Calculated properties

Within DFT-HSE06, Pt₃V₂ in I4/mmm (remark: doubtful: it includes the strain energy of another functional's geometry) is found to have a formation energy per atom of -0.64 eV/atom. Pt substituting for Co in Zr2CoNiSb2 in Fdd2 (1 in 4) was studied in PBEsol+DMFT, where its maximum PM-phase persistent d-shell moment equals 0.109 μ_B and its largest equal-time local magnetic moment of any d shell equals 1.363 μ_B.